First-principles data

formula; space group; system; method; result
Hg2Ni3O8; C2/m; temperature: 900, bands: hse06, carriers: electrons, doping: 19; strained cells' stresses (r²SCAN+U); longitudinal modulus C_L as entered in AMSET 217 GPa
Ra8Hg4Sn3Bi(001); Pmm2; -; r²SCAN; surface energy σ 0.28 J/m^2
LiInGa2; P4/mmm; -; phonons alone in r²SCAN, at 300 K; electron λ_mfp (300 K, r2SCAN) 7.8 nm
Li4CuZnSi2; P-4m2; -; r²SCAN, for the best-conducting or the mean polarisation; lowest plasmon energy (best-conducting or mean polarization) 1.75 eV